First-principles data

compound; space group; case; theory; remark; result
helium–beryllium neutral-atom pair in isolation; -; μ < 0 if Be is δ−, lowest-energy electronic solution found; scalar-relativistic r2SCAN; -; "dipole moment function μ(R) at R = 0.25 Å -1.23 D; dipole moment function μ(R) at R = 0.3 Å -1.59 D; dipole moment function μ(R) at R = 0.35 Å -1.92 D; dipole moment function μ(R) at R = 0.4 Å -2.23 D; dipole moment function μ(R) at R = 0.45 Å -2.51 D; dipole moment function μ(R) at R = 0.5 Å -2.77 D"
gas-phase reaction Zn(SiCl3)Cl → ZnCl + SiCl3; -; -; a collision-limit estimate on ωB97M-V//PBE0-D3(BJ); not checked against measurements; "upper-limit estimate of log10(k_∞ / s⁻¹) at T = 200 °C -14.7; upper-limit estimate of log10(k_∞ / s⁻¹) at T = 300 °C -8.9; upper-limit estimate of log10(k_∞ / s⁻¹) at T = 400 °C -4.8"
single Mo atom on unsupported 1H-phase MoS2 monolayer with one substitutional O at an upper-face S site; -; adatom arriving from the upper side, at its relaxed position, 81-atom periodic layer; r2SCAN+rVV10; -; "energy of the highest occupied state referenced to the atom-side vacuum level -4.87 eV; LUMO level, with the atom-side vacuum level as zero -4.25 eV"
reaction Ru(MeCp)2(g) + 24 N2O(g) → Ru(s) + 12 CO2(g) + 7 H2(g) + 24 N2(g); -; -; CCSD(T) with measured sublimation enthalpies; -; reaction enthalpy at 298 K -71.68 eV
the gas-phase dissociative ionization e⁻ + LuOF → LuO⁺ + F + 2 e⁻; -; -; r2SCAN-D4//ωB97X-D3(BJ); not checked against measurements; thermochemical threshold E_th(0 K) 12.62 eV
cubic NiSi2; #225; phosphorus substituting for silicon; PBEsol; not checked against measurements; isotropic elastic dipole (positive for lattice expansion) 1.1 eV
180° polarization domain wall on (10-10) in wurtzite-structure AgI; -; zigzag domain wall with the IDB* atomic structure; r2SCAN+rVV10; "not checked against measurements; small changes of the gap are unreliable"; "computed energy gap (of a single domain, on the supercell's k-mesh) 1.79 eV; computed energy gap (with the walls, on the supercell's k-mesh) 1.71 eV; VBM shift relative to a single domain -0.05 eV; CBO relative to a single domain -0.13 eV"
cubic ScNi2; #227; relaxed using the r2SCAN functional; r2SCAN + Boltzmann transport with a constant mean free path; "this method missed its lab check; the bands' parts of the mean Hall coefficient nearly cancel, so unequal scattering could change even its sign"; 295 K ordinary Hall coeff. (low field, − for electrons, + for holes) 0.517 ×10⁻¹⁰ m³/C
cubic Al; #225; W_Al-O_i pair, supercell of 108 sites, d_pair = 5.23 Å, no host neighbors in common, CN(O–Al) = 4; RPBE on rescaled r2SCAN geometries; "not checked against measurements; takes r2SCAN's k-mesh correction, which is too large for this functional; may not be converged with the k-mesh"; E_b (positive if bound) 0.071 eV
tin–platinum neutral-atom pair in isolation; -; lowest state found, E(AB) − E(A) − E(B); scalar-relativistic Hartree-Fock; "not checked against measurements; lacks spin-orbit coupling, which matters here"; "pair potential V(r) at r = 1.8 Å 7.808 eV; pair potential V(r) at r = 2 Å 1.771 eV; pair potential V(r) at r = 2.2 Å -0.329 eV"
CF4 on the clean rutile TiO2(110) surface; -; not dissociated, surface concentration 0.87E14 cm-2; r2SCAN+rVV10; "not checked against measurements; depends on the slab's thickness"; adsorption energy (negative if bound) -0.43 eV
SiH adsorbate on a Mo/Si-terminated (110) slab of tetragonal MoSi2; -; -; rev-vdW-DF2; -; "shortest Si(adsorbate)–Si(surface) bond length 2.26 Å; minimum adsorbate–surface Si–Mo distance 2.86 Å; adsorbate Si–H bond length 1.50 Å"
diamond-cubic Ge; Fd-3m; Rh on Ge's site, charge -1, no free-carrier scattering, 1e20 defects/cm³; PBEsol (partly with r2SCAN force constants) + T-matrix and Boltzmann transport; "the same calculation in r2SCAN missed its lab check on dopants that give free carriers; rough, as its electronic state depends on the k-points; the host's gap nearly or wholly closes in this functional; the force constants are rough; sensitive to a small gap between the defect's levels"; "κ_L (300 K, boundary MFP 20 nm) 5.47 W m-1 K-1; κ_L (300 K, boundary MFP 100 nm) 9.46 W m-1 K-1; κ_L (300 K, boundary MFP 1000 nm) 12.8 W m-1 K-1"
clean (100)-oriented TiN surface; -; (diethylamino)trimethylsilane adsorbed, surface cell area 1.16 nm²; optB88-vdW//r2SCAN+rVV10; not checked against measurements; non-dissociative adsorption energy (negative if bound) -1.00 eV
magnesium at the coincidence-lattice interface of molybdenum (110) with the (0001) face of β-phase Si3N4; -; area per solute 1.05 nm², supercell with 15:2 surface cells, rotation angle 19.5°, in-plane strains in Si3N4 of 3.6% and 1.5%; r2SCAN; "not checked against measurements; an idealized interface, with no sites tried inside the Si3N4"; E_seg,min (from a bulk Mo substitutional site, negative if bound) -1.38 eV
W_Ni in NiSi(010) (Ni/Si-terminated, site depth 3.3 Å); -; cell edges b₀ < a₀ < c₀; r2SCAN+rVV10 on rescaled rev-vdW-DF2 geometries; the same calculation in rev-vdW-DF2 missed its lab check on pure metals; "energy to replace one nickel atom with tungsten, using solid tungsten and ferromagnetic solid nickel as reservoirs 2.17 eV; segregation energy E_seg with respect to the same type of site at a depth of 5.0 Å (negative if this site is favoured) -0.15 eV"
Ca-doped antipolar orthorhombic Pbca HfO2 with 3.12% Ca on the cation sites and 1.56% charge-compensating O vacancies on the O sites; -; coherent with the (001) plane of the polar phase at -1% biaxial strain, in its own most stable orientation, one SQS supercell (Hf31CaO63); r2SCAN+rVV10; -; "cell volume normalised by the number of cation sites 32.80 Å³; half the trace of the in-plane stress tensor (tensile positive) -3.3 GPa"
amorphous InGaZnO_x (In/Ga/Zn molar ratio 2/1/1); -; "Zn atom (bonded to 4 O; 2.69 Å from the defect) at interstitial H (charge -1; as a hydroxyl; nearest metals In at 2.5 Å, Zn at 2.5 Å, In at 2.6 Å, In at 2.6 Å and Zn at 2.7 Å)"; LAK on r2SCAN geometries; "such values missed their lab check; a learned potential made the glass; metals trap two of the electrons, and in HSE06 such forms are almost never as stable as charge +1"; ⁶⁷Zn quadrupole coupling constant (C_Q) 34.2 MHz
orthorhombic ZrSi; #63; jump of one matrix silicon atom into an adjacent vacant silicon site, jump distance 3.76 Å, fractional displacement (0, 0, -1); RPBE + a wind-force scattering model; "the same calculation in r2SCAN missed its lab check; its sign is often wrong in transition metals"; K (= Z*_w·ρ, j ∥ jump direction, negative along the electron flow) 207 uOhm cm
Sn-doped 4H-SiC (P6₃mc, 1.56% of C sites substituted, 7.6×10²⁰ cm⁻³); -; uncharged dopants in a regular array, each on a hexagonal site next to 4 silicon atoms, r2SCAN lattice as before doping, 3m symmetry at the dopant, SOC ignored; r2SCAN; "not checked against measurements; another form is close in energy, and other methods may prefer it"; "folding-corrected conduction band slope dE/dk relative to the undoped band's, at the energy one electron per dopant would fill up to 0.98; unfolded conduction band (CB) weight at the Fermi level for an electron density equal to the dopant density 96 %; Sn-derived fraction of the conduction band (CB) at the nominal Fermi level for one electron per impurity 2.9 %; projection of the pristine host conduction band onto the atom the dopant replaces, at the Fermi energy assuming one electron per dopant 0.3 %"
aqueous [Al(OH)3-NH2]⁻; -; before any attack on the bond shown by the dash; B3LYP-D4/C-PCM; continuum solvation is poor at so high a charge; distance between the central Al and the leaving N 1.832 Å
freestanding ZrO2 membrane with (-101) faces and 8 cation layers, derived from the monoclinic P21/c polymorph; -; pristine surface, (1×2) cell; r2SCAN on r2SCAN+rVV10 geometries; not checked against measurements; "surface energy γ (mean of both faces) 1.47 J m-2; excess energy over the monoclinic bulk crystal (space group P21/c) 404.3 meV per cation; absolute electrostatic potential energy difference between the vacuum regions on either side of the slab 0.00 eV"
bixbyite In2O3; -; lithium interstitial; r2SCAN with HSE06 band edges + a hydrogenic model with r2SCAN's band mass; "a lower state may be missing; the host's gap may be too narrow"; "(+1/0) CTL above the VBM 2.58 eV; (+1/0) CTL below the CBM 0.03 eV"
the reaction CH3N(CH3)CH2C(CH3)O* → CH3N(CH3)CH2C(CH2)O* + H* on Cu(111); -; -; harmonic transition-state theory on RPBE//rev-vdW-DF2; -; "lg(k_rev/s⁻¹) at 300 °C, site-normalised, unit coverages 9.1; log10 of the reaction probability per gas-surface collision at 300 °C -20.4"